a-InGaZnO4 (low density, 4.75 g/cc), Ga atom (neighbours O at 1.82, 1.84 and 1.84 Å; H at 1.62 Å; nearest metal Zn at 2.71 Å; 1.62 Å from the defect) at an O vacancy holding one H (charge 0; as H on metal; the missing O was bonded to 1 In, 1 Ga and 1 Zn; nearest metals In at 1.8 Å, Zn at 2.0 Å, Ga at 2.3 Å, In at 3.7 Å and Zn at 4.1 Å) by r2SCAN meta-GGA (remark: a learned potential made the glass; this form is never the stable one in HSE06) => atomic s spin population ρs in the PAW sphere 0.030 electrons, l = 1 projected spin population in the atom's PAW augmentation sphere 0.049 electrons, on-site d spin population (PAW sphere) 0.007 electrons
amorphous Ga2O3, O atom (neighbours Ga at 1.82 Å (which has 4 O), Ga at 1.91 Å (4 O), Ga at 2.05 Å (5 O); 1.87 Å from the defect) at an O vacancy (charge +1; the missing O was bonded to 3 Ga; nearest metals Ga at 1.7 Å, Ga at 2.0 Å, Ga at 2.3 Å, Ga at 3.3 Å and Ga at 3.3 Å) by r2SCAN meta-GGA (remark: a learned potential made the glass; this form is never the stable one in HSE06) => atomic s spin population ρs in the PAW sphere 0.007 electrons, l = 1 projected spin population in the atom's PAW augmentation sphere 0.056 electrons